{"compound": "L12 GeNi3", "space_group": "Pm-3m", "system": "Ge 3d core level, reference: germanium, in space group 227", "method": "r²SCAN", "binding energy from the Fermi level [eV]": 29.05, "binding energy shift [eV]": -0.31, "initial state part of the shift [eV]": -0.02, "screening part of the shift [eV]": -0.30}